Simulation summary

## LaY2O4I [P4/mmm]
DFT-PBEsol results
remark: doubtful
harmonic average of the effective mass of holes over crystal directions: 1.466 m0

## ordered Cd0.8Mg0.2Se [I-4m2, tetragonal]
TASK results
harmonic average of the effective mass of holes over crystal directions: 0.454 m0

## K2Li2TiSe4 [C222, orthorhombic]
DFT-r2SCAN results
harmonic average of the effective mass of holes over crystal directions: 0.889 m0

## AgCuGa2SeSTe2 [P1, triclinic]
DFT-PBEsol results
remark: doubtful: the gap is so narrow that the bands may be inverted
harmonic average of the effective mass of holes over crystal directions: 0.108 m0

## Cs2KNaOAt2 [Immm, orthorhombic]
HSE12s+SOC results
remark: doubtful
harmonic average of the effective mass of holes over crystal directions: 1.993 m0

## ordered Ge0.8Sn0.2Se0.6Te0.4 [R3m, rhombohedral]
TM results
harmonic average of the effective mass of holes over crystal directions: 0.345 m0

## Ga2AlAs3 [P31m, trigonal]
DFT-r2SCAN results
harmonic average of the effective mass of holes over crystal directions: 0.198 m0

## NaLi2AsBr6 [R-3, rhombohedral]
DFT-r2SCAN results
harmonic average of the effective mass of holes over crystal directions: 2.641 m0

## Sr2CaSe3 [P-3m1]
OFR2 results
harmonic average of the effective mass of holes over crystal directions: 0.441 m0

## RbCs2TeH [P4/mmm, tetragonal]
mBJ results
harmonic average of the effective mass of holes over crystal directions: 0.919 m0

## ordered Mg0.5Cd0.5Se0.75Te0.25 [Pm, monoclinic]
optB88-vdW results
harmonic average of the effective mass of holes over crystal directions: 0.298 m0

## BaMgAg2V2O8 [P-3, trigonal]
HLE16 results
remark: doubtful
harmonic average of the effective mass of holes over crystal directions: 5.075 m0

## ScIn5N6 [P3m1]
DFT (LDA) results
harmonic average of the effective mass of holes over crystal directions: 0.211 m0

## Rb5AgSOTe [P4mm]
DFT-r2SCAN results
remark: doubtful
harmonic average of the effective mass of holes over crystal directions: 2.797 m0

## LaGaSeS [Pm, monoclinic]
r²SCAN+D3(BJ) results
harmonic average of the effective mass of holes over crystal directions: 0.432 m0

## Mg2Cd4ZnSe7 [R3m, rhombohedral]
DFT-PBEsol results
harmonic average of the effective mass of holes over crystal directions: 0.301 m0
arithmetic mean of the Voigt and Reuss shear moduli: 16.17 GPa
aggregate Young's modulus Y (VRH): 43.93 GPa
stiffness matrix element C11: 77.58 GPa
stiffness matrix element C12: 40.23 GPa

## NaOsF6 [R-3m, rhombohedral]
HSE12 results
harmonic average of the effective mass of holes over crystal directions: 4.662 m0
maximum atom-resolved spin moment: 1.745 Bohr magnetons

## Zn5HgS2Te4 [P3m1, trigonal]
DFT-r2SCAN results
remark: doubtful: the gap is so narrow that the bands may be inverted
harmonic average of the effective mass of holes over crystal directions: 0.214 m0

## Rb3K3Hg3Te2Se [Imm2, orthorhombic]
PBEsol+D3(BJ) results
remark: doubtful
harmonic average of the effective mass of holes over crystal directions: 0.494 m0

## MgZnGeS4 [I-4, tetragonal]
DFT-r2SCAN results
harmonic average of the effective mass of holes over crystal directions: 0.656 m0

## SrInS2Cl [C2/m]
r²SCAN+SOC results
harmonic average of the effective mass of holes over crystal directions: 1.008 m0

## LiSr2AuO4 [P4/mmm, tetragonal]
DFT-PBEsol results
remark: doubtful: two programs disagree under PBEsol
harmonic average of the effective mass of holes over crystal directions: 1.252 m0

## Pb3HgSe2Te2 [P3m1]
vdW-DF3-opt1 results
remark: doubtful
harmonic average of the effective mass of holes over crystal directions: 0.486 m0

## RbScMgBr6 [P312]
DFT-PBEsol results
remark: doubtful
harmonic average of the effective mass of holes over crystal directions: 1.039 m0

## ordered PbCdS1.5Se0.5 [R-3m, rhombohedral]
TASK results
harmonic average of the effective mass of holes over crystal directions: 0.533 m0

## Sr4Ga6O12Te [I-43m, cubic]
MGGAC results
remark: doubtful
harmonic average of the effective mass of holes over crystal directions: 7.033 m0

## Ag3AsS4 (silver thioarsenate) [I-42m, tetragonal]
DFT-HSE06 results
remark: doubtful
harmonic average of the effective mass of holes over crystal directions: 0.911 m0

## Mg2SCl2 [R-3m, rhombohedral]
LMBJ results
remark: doubtful
harmonic average of the effective mass of holes over crystal directions: 0.833 m0

## Cu2ZnCl4 [P-42m, tetragonal]
revTPSS results
harmonic average of the effective mass of holes over crystal directions: 1.917 m0

## ordered Mg0.5Cd0.5I [P63/mmc, hexagonal]
DFT (LDA) results
harmonic average of the effective mass of holes over crystal directions: 0.757 m0

## LuGaNb2O8 [Cm, monoclinic]
r²SCAN+D3(BJ)-ATM results
remark: doubtful
harmonic average of the effective mass of holes over crystal directions: 2.808 m0

## La4Se3S3 [Pmc21]
DFT-r2SCAN results
harmonic average of the effective mass of holes over crystal directions: 0.690 m0
highest phonon frequency at q = 0 for the cell used in the calculation: 278.8 cm-1
mixing energy relative to La2S3 and La2Se3 in the Pnma structure: 11.71 meV per atom